Computed values

| Compound | Space group | Theory | Result |
|---|---|---|---|
| tetragonal thallium monoselenide | - | r2SCAN+rVV10 | first moment of the normalized thallium partial phonon density of states 58 cm-1; first moment of the normalized selenium partial phonon density of states 117 cm-1 |
| S₃SbSc | P2₁/m, #11 | r2SCAN+rVV10 | first moment of the normalized scandium partial phonon density of states 203 cm-1; first moment of the normalized antimony partial phonon density of states 115 cm-1; first moment of the normalized sulfur partial phonon density of states 222 cm-1 |
| Sr3MgSi2O8 | C2/c | DFT-r2SCAN | first moment of the normalized strontium partial phonon density of states 135 cm-1; first moment of the normalized magnesium partial phonon density of states 327 cm-1; first moment of the normalized silicon partial phonon density of states 597 cm-1; first moment of the normalized oxygen partial phonon density of states 451 cm-1 |
| C2AS | P2₁, #4 | DFT-r2SCAN | first moment of the normalized calcium partial phonon density of states 194 cm-1; first moment of the normalized aluminum partial phonon density of states 491 cm-1; first moment of the normalized silicon partial phonon density of states 597 cm-1; first moment of the normalized oxygen partial phonon density of states 485 cm-1 |
| BiO₄Sc | P2/c, #13 | DFT-r2SCAN | first moment of the normalized bismuth partial phonon density of states 154 cm-1; first moment of the normalized scandium partial phonon density of states 268 cm-1; first moment of the normalized oxygen partial phonon density of states 416 cm-1 |
| As₄Ca₃ | Fdd2, #43 | r2SCAN+rVV10 | first moment of the normalized calcium partial phonon density of states 169 cm-1; first moment of the normalized arsenic partial phonon density of states 139 cm-1 |
| ScSiTe₃ | P3̄1m, #162 | r2SCAN+rVV10 | first moment of the normalized scandium partial phonon density of states 186 cm-1; first moment of the normalized silicon partial phonon density of states 336 cm-1; first moment of the normalized tellurium partial phonon density of states 101 cm-1 |
| B₃Ba₃GaO₉ | R3̄, #148 | DFT-r2SCAN | first moment of the normalized barium partial phonon density of states 110 cm-1; first moment of the normalized gallium partial phonon density of states 219 cm-1; first moment of the normalized boron partial phonon density of states 884 cm-1; first moment of the normalized oxygen partial phonon density of states 466 cm-1 |
| FeMo₂O₁₀ | P1̄, #2 | r2SCAN+rVV10 | average phonon frequency ⟨ω⟩ 386 cm-1; first-moment Debye temperature 740 K; largest phonon DOS gap 541 cm-1; ZPE 71.7 meV atom⁻¹; specific isochoric heat capacity c_v at T = 298 K 0.595 J g⁻¹ K⁻¹ |
| heterosite ferric phosphate | - | r2SCAN+U | first moment of the normalized iron partial phonon density of states 247 cm-1; first moment of the normalized phosphorus partial phonon density of states 632 cm-1; first moment of the normalized oxygen partial phonon density of states 519 cm-1 |
| As₄Ba₂In₂Sr | C2/m, #12 | r2SCAN+rVV10 | first moment of the normalized barium partial phonon density of states 76 cm-1; first moment of the normalized strontium partial phonon density of states 116 cm-1; first moment of the normalized indium partial phonon density of states 115 cm-1; first moment of the normalized arsenic partial phonon density of states 134 cm-1 |
| D022 NbPd3 | I4/mmm | DFT-r2SCAN | first moment of the normalized niobium partial phonon density of states 153 cm-1; first moment of the normalized palladium partial phonon density of states 148 cm-1 |
| scheelite-type CaF₄Zn | - | DFT-r2SCAN | first moment of the normalized calcium partial phonon density of states 233 cm-1; first moment of the normalized zinc partial phonon density of states 182 cm-1; first moment of the normalized fluorine partial phonon density of states 280 cm-1 |
| AgBr₂Cs | P4/nmm, #129 | r2SCAN+rVV10 | first moment of the normalized cesium partial phonon density of states 50 cm-1; first moment of the normalized silver partial phonon density of states 74 cm-1; first moment of the normalized bromine partial phonon density of states 85 cm-1 |
| O₆Sc₂W | P321, #150 | DFT-r2SCAN | first moment of the normalized scandium partial phonon density of states 261 cm-1; first moment of the normalized tungsten partial phonon density of states 182 cm-1; first moment of the normalized oxygen partial phonon density of states 454 cm-1 |
| KMnBi | P4/nmm | r2SCAN+rVV10 | first moment of the normalized potassium partial phonon density of states 113 cm-1; first moment of the normalized manganese partial phonon density of states 140 cm-1; first moment of the normalized bismuth partial phonon density of states 74 cm-1 |